When a surface Ru atom (bonded to H, 6 Al and 4 Ru, and to Si of the adsorbate; 0.1 Å above the adsorbate-free surface's top heavy atom; one of 2 alike) beside reacted trisilylamine (split into H4NSi3 (on Al and Ru) and 5 × H (on Ru)) on clean RuAl(110) (adsorbed at a surface density of 1.00 × 10¹⁴ per cm²) is calculated with r2SCAN ΔSCF on r2SCAN+rVV10 geometries (remark: its lab check passed, but had no case like this; other products may be lower), the Ru 3d5/2 core-level shift with respect to the substrate line is 0.25 eV, the initial-state contribution to the Ru 3d5/2 core-level shift relative to the substrate peak is 0.14 eV and the Ru 3d5/2 final-state shift vs. the substrate line is 0.11 eV.